hybrid DFT (HSE06) gives Ba2MgUO6 (space group Fm-3m) an electronic dielectric constant of 3.86, a refractive index (RI) of 1.96, a refractive index anisotropy (Δn) of 0.000, a reflectance in the transparent region below the gap of 0.106 and an electronic dipole polarizability of 17.2 Å³ per formula unit.

hybrid DFT (HSE06) predicts that Mn5CrO12 (space group C2/m) has an electronic dielectric constant of 6.45, a refractive index (RI) of 2.54, a refractive index anisotropy (Δn) of 1.110, a reflectance in the transparent region below the gap of 0.189 and an electronic dipole polarizability of 29.0 Å³ per formula unit.

DFT (r2SCAN) predicts that LaCuOS (lanthanum copper oxysulfide) (space group P4/nmm) has an electronic dielectric constant of 6.67, a lattice contribution to the permittivity ε_latt of 14.1, a refractive index (RI) of 2.58, a refractive index anisotropy (Δn) of 0.199, a reflectance in the transparent region below the gap of 0.195 and an electronic dipole polarizability of 10.5 Å³ per formula unit.

hybrid DFT (HSE06) gives Ba2CaWO6 (space group Fm-3m) an electronic dielectric constant of 3.97, a refractive index (RI) of 1.99, a refractive index anisotropy (Δn) of 0.000, a reflectance in the transparent region below the gap of 0.110 and an electronic dipole polarizability of 17.6 Å³ per formula unit.